First-principles data

Li3Mn5Cr3O16 in Cm by r²SCAN+U -> net moment 0.67 μB per atom
CsRuH2F8 in C2/m by r²SCAN -> net moment 0.00 μB per atom
Ta5Mo4Mn in P4/mmm by r²SCAN -> net moment 0.00 μB per atom
RbPuSnBr6 in P1 by r²SCAN+rVV10 -> net moment 0.56 μB per atom